Calculated properties

We ran PBEsol on rescaled r²SCAN geometries on B at a vacancy trap on the Ti sublattice of hexagonal Ti2AlC (P63/mmc, no. 194) (vacancy creation plus B insertion beside 3 C, B2H6 dissociating to supply B and give off H2, removed Ti at the pure element's chemical potential) (remark: not checked against measurements) and found that its solution energy (without zero-point energy) is 3.89 eV and its solution energy (with zero-point energy from r2SCAN) is 3.57 eV.
When the gas-phase reaction Co(acac)3 → Co(acac)2 + acac (acac: acetylacetonato) is calculated with a collision-limit estimate on ωB97M-V//PBE0-D3(BJ) (remark: not checked against measurements; the functionals disagree widely), the log10 of an upper bound on the high-pressure rate constant in s⁻¹ (200 °C) is 3.7, the log10 of an upper bound on the high-pressure rate constant in s⁻¹ (300 °C) is 7.2 and the log10 of an upper bound on the high-pressure rate constant in s⁻¹ (400 °C) is 9.6.
When [Pd(NH3)2(OH)(H2O)]⁺ in aqueous solution (square planar, spin multiplicity 1) is calculated with B3LYP-D4/C-PCM with no outer waters, the shortest bond length from Pd to ammonia is 2.032 Å, the longest bond length from Pd to ammonia is 2.074 Å, the bond length from Pd to hydroxide is 1.992 Å and the bond length from Pd to water is 2.107 Å.
We ran r²SCAN+rVV10 on the band of the rock of CH3 bonded to C (the higher in wavenumber of 2 such; 2 modes per cell) at the reacting site after the step N-H* + Hf(MeCp)2Me(OMe) → N-Hf(MeCp)2(OMe)* + CH4 on (0001) surface of β-Si3N4 bearing 6.0 NH2 and 6.0 NH per square nanometer (cell area 1.5 nm²) (remark: such values missed their lab check in r2SCAN+rVV10; the product may have lower forms) and found that its harmonic wavenumber of the band's lowest mode is 1041 cm-1 and its harmonic wavenumber of the band's highest mode is 1046 cm-1.
When Cl(C)–Vac(C) in 4H-SiC (4H polytype, charge +2, spin 1/2, on the quasi-cubic site of C and the quasi-cubic site of C, about C1 symmetry, nucleus: Si with 2 C at 2.01 to 2.04 Å and 3 Si at 2.30 to 2.65 Å, 2.65 Å from the atom with the most spin) is calculated with PBEsol on HSE06 geometries, the net spin on the atom (in its Voronoi cell) is 0.115 electrons.
We ran ωB97M-V//ωB97X-D3(BJ) on NbF2Cl⁻(g) → NbFCl(g) + F⁻(g) (remark: not checked against measurements; a ground state's spin is unsure) and found that its dissociation energy at 0 K is 3.88 eV.
We ran LAK on r²SCAN geometries on a Ga atom (neighbours O at 1.87, 1.89 and 1.90 Å; H at 1.56 Å; nearest metal Ga at 2.93 Å; 1.56 Å from the defect) at an O vacancy holding two H (charge +2; as one H on metal and a hydroxyl; the missing O was bonded to 1 In, 1 Ga and 2 Zn; nearest metals Ga at 1.7 Å, Zn at 2.1 Å, Zn at 2.3 Å, In at 2.8 Å and Ga at 3.5 Å) in amorphous In-Ga-Zn-O (In:Ga:Zn = 1:3:2) (remark: such values missed their lab check; a learned potential made the glass) and found that its quadrupole coupling C_Q of ⁷¹Ga is 19.4 MHz and its field-gradient asymmetry η is 0.77.
When gaseous OsOF4 (name: tetrafluorooxoosmium) is calculated with r²SCAN-D4//ωB97X-D3(BJ), the electronic energy of the triplet relative to the singlet is 0.32 eV.
When an isolated system of one neutral magnesium atom and one neutral niobium atom (lowest state found, referenced to the free atoms) is calculated with scalar-relativistic LDA (remark: not checked against measurements), the interaction energy (0.5 Å apart) is 990.9 eV, the interaction energy (0.6 Å apart) is 548.4 eV, the interaction energy (0.7 Å apart) is 324.8 eV, the interaction energy (0.8 Å apart) is 207.2 eV, the interaction energy (0.9 Å apart) is 139.0 eV and the interaction energy (1 Å apart) is 94.76 eV.
We ran transition-state theory on HSE06-D3(BJ)//r²SCAN+rVV10 on the reaction [C5H9O2]* + Hf(NMe2)4 → NMe2* + [C5H9O2]Hf(NMe2)3 (Hf(NMe2)4 = tetrakis(dimethylamido)hafnium) at a full inhibitor layer of pivalic acid (bound by tBuCOOH + OH* → C5H9O2* + H2O; 2.8 per nm²) on a-SiO2 (4.1 OH/nm²) (1.45 nm² periodic slab, gas held at 10 Pa) (remark: not checked against measurements; an unconfirmed saddle; one patch of a glass that a learned potential made; the slab has a lower form; with estimated vibrations) and found that its log10 of the rate constant of the reaction from the adsorbed state in s⁻¹ (250 °C) is -10.8.
We ran RPBE//rev-vdW-DF2 on the decomposition of surface-bound AlHF2 to surface-bound AlHF and fluorine adatom on Ru(0001) (remark: this method puts whole depositions too far uphill) and found that its reaction energy (each species adsorbed separately) is 0.90 eV.
We ran r²SCAN+rVV10 on polar orthorhombic (Pca21) ZrO2 with Gd on 6.25% of the cation sites and compensating vacancies on 1.56% of the O sites (clamped to the polar phase's (001) plane at +1% biaxial strain, in its own lowest orientation, one quasi-random Zr30Gd2O63 cell) and found that its volume per cation site is 34.67 Å³ and its mean in-plane stress (positive if tensile) is 2.2 GPa.
We ran HSE06 (relaxed in HSE06) + transition-state theory with r²SCAN prefactors on oxygen vacancy (V_O) in amorphous InGaZnO4 quenched at 270 K/ps (168-atom supercell, sample 8) (remark: a learned potential made the glass; not checked against measurements; corrected for the glass's own relaxation) and found that its activation energy of the defect's diffusivity (charge +2, 100 to 400 °C) is 1.29 eV and its log10 of the diffusivity's Arrhenius prefactor in cm²/s (charge +2, 100 to 400 °C) is -1.8.
We ran rev-vdW-DF2//r²SCAN+rVV10 on the reaction Mo(NMe2)4 → C8H23MoN4* + H* (by C-H scission; Mo(NMe2)4 = tetrakis(dimethylamido)molybdenum) at a full inhibitor layer of bis(dimethylamino)dimethylsilane (bound by SiMe2(NMe2)2 → SiC4H12N* + C2H6N*; 1.3 per nm²) on clean tungsten (110) surface (1.48 nm² supercell) (remark: not checked against measurements) and found that its transition-state energy (relative to the separated reactants) is 1.13 eV, its activation barrier (from the adsorbed state) is 1.70 eV, its shift of the transition-state energy by the inhibitor (inhibited less uninhibited surface, each at its best site) is 4.95 eV and its reaction energy (from the separated reactants to the adsorbed products) is 0.35 eV.
We ran PBEsol + Landauer transport on the Σ3 (55-1)/(117)[1-10] asymmetric tilt grain boundary in fcc Rh (remark: the same calculation in r2SCAN missed its lab check) and found that its specific resistance is 0.313 fΩ m², its mean electron reflection probability (incident from the (55-1) grain) is 41.2 %, its mean electron reflection probability (incident from the (117) grain) is 43.0 % and its Landauer conductance per area is 1.346 ×10¹⁵ S/m².
We ran PBE0-D3(BJ) on the gas-phase reaction BH3(AsH3) → BH3 + AsH3 (remark: this method missed its lab check) and found that its bond dissociation enthalpy at 298 K is 84.1 kJ/mol and its reaction entropy at 298 K and 1 bar is 136 J/(mol K).
We ran ωB97M-V//PBE0-D3(BJ) on gaseous NbBr and found that its ground-state spin multiplicity is 5.
When Re on Ga's site in wurtzite GaN (P63mc) (net spin 0 μB at charge +4 and 1 μB at charge +3) is calculated with DD-r²SCAN (remark: an unsure charge correction; such values missed their lab check), the vertical emission energy if radiative (electron capture at charge +4) is 2.69 eV and the vertical photoionization energy (hole release from charge +4) is 1.00 eV.
When Au on Si's site next to interstitial F in diamond cubic Si (Fd-3m) (charge 0, spin 1, about Cs symmetry, nucleus: Au with 5 Si at 2.41 to 2.96 Å and 1 F at 2.50 Å, part of the defect, 2.41 Å from the atom with the most spin) is calculated with DD-PBE0 on HSE06 geometries (remark: transition-metal guests' couplings missed their lab check; the ground state is unsure; the orbital term is left out, and may be large), the isotropic ¹⁹⁷Au hyperfine coupling a is -52.2 MHz and the axial ¹⁹⁷Au hyperfine coupling b (A∥ = a + 2b) is -7.49 MHz.
We ran r²SCAN ΔSCF on the mean line of the regular O atoms 3 to 5.5 Å from the metal in the monoclinic HfO2(001) in a stack of monoclinic HfO2(001) between TaN(001) electrodes (remark: one small model of the interface; the stack has a lower, rebuilt form; the oxide's binding energies are probably too high) and found that its core-level O 1s binding energy (from the Fermi level, calibrated to one measured line) is 531.67 eV.
We ran ωB97X-D3(BJ) on the transition-state structure for vapor-phase formation of CH3OH and Si(NH2)(OSiH3)3 from NH3 and Si(OCH3)(OSiH3)3 (singlet path; second reactant: a molecular model of a methoxy group; surface modeled: silica) and found that its magnitude of the imaginary frequency is 165 cm-1 and its total Hirshfeld charge on the first reactant's atoms is 0.43 e.
We ran RPBE on CaF2 (Fm-3m) (fluorite-type structure, in shear on (001) along [100], other stresses relaxed) (remark: past the first instability in r2SCAN) and found that its true shear stress (at 24.5% shear strain) is 5.08 GPa, its true shear stress (at 28% shear strain) is 5.57 GPa, its true shear stress (at 31.5% shear strain) is 5.97 GPa, its true shear stress (at 35% shear strain) is 6.23 GPa, its true shear stress (at 38.5% shear strain) is 6.35 GPa and its true shear stress (at 42% shear strain) is 6.37 GPa.
We ran r²SCAN+rVV10 on O on B's site beside Cl on N's site in free-standing monolayer h-BN (remark: the same atoms are lower as another defect; depends on the cell's size; not checked against measurements) and found that its binding energy (positive if they attract) (between neutral defects) is 5.26 eV.
When an O atom (bonded to 2 Ga and 1 Zn; 3.46 Å from the defect) at interstitial H (charge -1; as H on metal; nearest metals Zn at 1.7 Å, Zn at 1.9 Å, Zn at 2.3 Å, Zn at 2.8 Å and Zn at 3.0 Å) in gallium zinc oxide (amorphous, 1 Ga per 1 Zn) is calculated with r2SCAN (remark: not checked against measurements; a learned potential made the glass; usually not the lowest form at this charge; includes a lasting rearrangement of the glass; without the cell's charged background, about 0.2 eV higher per unit of positive charge; with the core hole its sign may differ), the initial-state O 1s binding-energy shift (relative to its element's mean in the defect-free film) is -0.12 eV and the initial-state O 1s binding-energy shift (relative to the same atom without the defect) is 0.04 eV.